## KCu₂PS₄ (0 0 1) surface in Pbcm
r2SCAN meta-GGA results
surface energy: 0.21 J/m²